First-principles data

When the (11-20) surface plane of Lu2O2Se (No. 164) (7.4 Å slab) is calculated with PBEsol+D3, the electron affinity (EA) is 2.35 eV. When a neutral S vacancy (next to 2 In and 1 Sc) in a sheet of ScInS3 (20-atom cell) is calculated with BLYP (remark: doubtful), the electron affinity (EA) is 4.86 eV.